{"formula": "P-for-Cu substitution at the metastable Σ5 (310)[001] STGB of θ-CuAl2", "case": "one solute atom per 0.91 nm²", "xc": "r2SCAN meta-GGA", "remark": "not checked against measurements; the solute relaxes over 1 Å off that site", "min E_seg vs. substitutional solute in bulk CuAl2 (E_seg < 0: segregation favored) [eV]": -0.88}
{"formula": "single Ag-for-Al substitution in the terminating Al plane of Al3Ta(110)", "xc": "rev-vdW-DF2", "remark": "this method missed its lab check on pure metals", "substitution energy of Ag for Al relative to bulk Ag and bulk Al [eV]": 0.50, "seg. energy (ref. like site at depth 5.3 Å, negative favors this site) [eV]": -0.42}
{"formula": "the gas-phase dissociative electron attachment e⁻ + nBuSH → CH2CH2SH + C2H5⁻", "case": "parent molecule: 1-butanethiol", "xc": "CCSD(T)//ωB97X-D3(BJ)", "remark": "not checked against measurements", "thermodynamic threshold energy at 0 K [eV]": 3.93}
{"formula": "gaseous GaFCl2⁻", "case": "doublet, anion of: dichlorofluorogallium", "xc": "ωB97X-D3(BJ)", "mode 1 harmonic frequency (6 modes sorted low to high) [cm^-1]": 106, "mode 2 harmonic frequency (6 modes sorted low to high) [cm^-1]": 151, "mode 3 harmonic frequency (6 modes sorted low to high) [cm^-1]": 172, "mode 4 harmonic frequency (6 modes sorted low to high) [cm^-1]": 323, "mode 5 harmonic frequency (6 modes sorted low to high) [cm^-1]": 332, "mode 6 harmonic frequency (6 modes sorted low to high) [cm^-1]": 572}
{"formula": "the reaction SiBr2Cl* → SiBr2* + Cl* on Si-terminated tetragonal WSi2(112)", "xc": "optB88-vdW//rev-vdW-DF2", "remark": "the same calculation in rev-vdW-DF2 missed its lab check", "activation barrier relative to the adsorbed reactant [eV]": 0.32}
{"formula": "cluster of 4 Rh atoms on the bare AlN(10-10) surface", "case": "lowest flat-lying form", "xc": "r²SCAN+rVV10", "closest Rh···Rh contact within the cluster [Å]": 2.55, "shortest distance to a surface N atom [Å]": 2.00, "cluster net charge from Bader analysis [e]": -1.24, "cluster-projected net spin moment, Hirshfeld scheme [μ_B]": 2.0, "adhesion energy relative to the free cluster frozen in its supported geometry (positive = bound) [eV]": 11.19}
{"formula": "a-In–Ga–Zn–O with cation ratio In:Ga:Zn = 3:1:1", "case": "O atom (neighbours Ga at 1.83 Å (which has 4 O), Zn at 2.02 Å (4 O), In at 2.22 Å (5 O), In at 2.41 Å (6 O); 3.08 Å from the defect) at an O vacancy (charge +2; the missing O was bonded to 2 In, 1 Ga and 1 Zn; nearest metals Zn at 2.1 Å, In at 2.5 Å, In at 2.5 Å, Ga at 2.7 Å and In at 3.5 Å), 1 eV broadening, energy scale calibrated to ZnO's measured peak", "xc": "r²SCAN with a full core hole", "remark": "not checked against measurements; a learned potential made the glass; includes a lasting rearrangement of the glass", "O K-edge σ_abs at peak 1 of 2 [Mb]": 1.08, "σ_peak (O K-edge, 2nd of 2 peaks) [Mb]": 0.48}
{"formula": "gas-phase dissociation ZnCl(OMe) → ZnCl + OCH3", "xc": "CCSD(T)//ωB97X-D3(BJ)", "remark": "not checked against measurements", "BDE(0 K) [eV]": 3.68}